Simulation summary

rearranged form of bare monoclinic HfO2(001), then modified (O replaced by 2 Cl: 0.9 per nm²), recoil ejection of HfCl from the surface, kick along the outward normal to the group HfCl as a whole, which has 4 Hf-O bonds to the surface and whose Hf lies 1.77 Å below the highest atom, 1.06 nm² cell at 0 K
functional: PBEsol on r2SCAN geometries
remark: not checked against measurements
frozen-fragment dissociation energy for loss of neutral HfCl: 18.76 eV

initially bare amorphous InGaZnO4, then modified (added HCl: 7.7 per nm²), recoil ejection of ZnCl from the surface, kick along the outward normal to the group ZnCl as a whole with ligands that it shared with its neighbours, which has 1 Zn-O, 2 Zn-Cl and 1 Cl-Zn bonds to the surface and whose Zn lies 0.91 Å below the highest atom, 1.16 nm² cell at 0 K
functional: RPBE on r2SCAN geometries
remark: not checked against measurements; a learned potential made the glass
frozen-fragment dissociation energy for loss of neutral ZnCl: 5.51 eV

Si(110), with one H on each top Si atom, then modified (added HCl: 1.6 per nm²), recoil ejection of Cl from the surface, kick along the outward normal to the Cl atom, which has 1 Cl-Si bond to the surface and is outermost, 1.25 nm² cell at 0 K
functional: RPBE on r2SCAN geometries
remark: the same calculation in r2SCAN missed its lab check on differences between elements' cohesive energies
unrelaxed removal energy of neutral Cl (all atoms fixed): 4.19 eV

(100)-oriented molybdenum with 7.6 × 10¹⁴ sulfur atoms/cm² added to its bare surface, recoil ejection of S from the surface, S recoil perpendicular to and away from the surface, outermost site, 5 S–Mo surface bonds, cell area 0.79 nm², 0 K
functional: PBEsol on r2SCAN geometries
remark: the same calculation in r2SCAN missed its lab check on differences between elements' cohesive energies
unrelaxed removal energy of neutral S (all atoms fixed): 6.19 eV

1L MoS2 + 1.4 H nm⁻², recoil ejection of SH from the surface, outward momentum normal to the surface imparted to the entire SH moiety, attached via 3 S–Mo bonds with its S lying 1.06 Å beneath the topmost atom, 1.40 nm² simulation cell, 0 K
functional: HSE06 on r2SCAN geometries
remark: not checked against measurements
frozen-fragment dissociation energy for loss of neutral SH: 2.97 eV

initially bare MgO(100), then modified (O replaced by 2 F: 2.8 per nm²), recoil ejection of MgF4 from the surface, kick along the outward normal to the group MgF4 as a whole with ligands that it shared with its neighbours, which has 4 F-Mg bonds to the surface and whose Mg is outermost, 1.41 nm² cell at 0 K
functional: PBEsol on r2SCAN geometries
remark: not checked against measurements
frozen-fragment dissociation energy for loss of neutral MgF4: 15.31 eV

Si0.5Ge0.5(100), with OH on each dimer's Si and H on its Ge, on alternate sides of the row, recoil ejection of Si(OH) from the surface, kick along the outward normal to the group Si(OH) as a whole, which has 2 Si-Si and 1 Si-Ge bonds to the surface and whose Si lies 2.18 Å below the highest atom, 1.22 nm² cell at 0 K
functional: PBEsol on r2SCAN geometries
remark: not checked against measurements
frozen-fragment dissociation energy for loss of neutral Si(OH): 6.09 eV

hydroxylated α-Al2O3(0001), with 15.3 bridging OH per nm², recoil ejection of Al from the surface, kick along the outward normal to the Al atom, which has 6 Al-O bonds to the surface and lies 1.76 Å below the highest atom, 1.37 nm² cell at 0 K
functional: r²SCAN
remark: not checked against measurements
unrelaxed removal energy of neutral Al (all atoms fixed): 17.38 eV